DFT results

optB88-vdW gives the (10-10) surface of Sc4Rh2NiGa (R-3m) (6.5 Å film) a density of states within about 0.2 eV of the Fermi level of 0.777 states/eV per atom.
DFT-HSE06 gives a (112̄0) slab of rhombohedral MgSc₄PdCu₂ (R3̄m) (9.3 Å film) a computed band gap of 0.00 eV.
r2SCAN0 predicts that O_S (site 2 of 3) in hexagonal La₃CuSiS₇ (P6₃) (1 in 14) has a computed widest gap near the Fermi level of 3.897 eV and a computed gap between filled and empty levels of 3.897 eV.
DFT-r2SCAN gives a (100) slab of tetragonal InGa₄As₅ (I4̄m2) (4.1 Å film) an electron affinity of 3.70 eV.
DFT-PBEsol gives Mg4Ag5AuInHg (P2/m) a computed band gap of 0.00 eV.
DFT-r2SCAN predicts that neutral V_Ge (next to 4 Si) in rhombohedral SiGe (R3) (32-atom cell) has a mean outward shift of the defect site's first shell of neighbours of -0.467 Å and a largest shift of a host atom of 1.480 Å.
r2SCAN+D3(BJ) gives monoclinic Pd₂PtNiS₈ (C2/m) an energy of formation of -0.36 eV per atom.
HISS gives a (100) slab of tetragonal YAu₂Ga₂ (P4/nmm) (4.3 Å film) (remark: doubtful: the cells may differ in a second way, such as a distortion that only some of them made, so their differences needn't come from the stated change) a density of states within about 0.2 eV of the Fermi level of 0.578 states/eV per atom.
DFT (LDA) gives neutral Seᵢ in tetragonal In₃SbSe₂ (I4/mmm) (30-atom cell) a density of states within about 0.4 eV of the Fermi level of 0.327 states/eV per atom.
DFT-PBEsol predicts that Ge substituting for Ni (6-fold site) in GdNi7O12 (Im-3) (1 in 14) has a density of states within about 0.4 eV of the Fermi level of 0.645 states/eV per atom, a spin polarisation near the Fermi level of -17.64 %, a net spin moment of the cell of 19.98 μB and a largest spin moment on one atom of 6.890 μB.
r2SCAN+SOC predicts that a (001) slab of orthorhombic NbCuSn (Pnma) (11.8 Å film) has a work function of 4.16 eV.
HSE06+D3 predicts that a 2D form of monoclinic ScSbSeTe₂ (C2/m) (2 layers) has an electron affinity of 4.03 eV.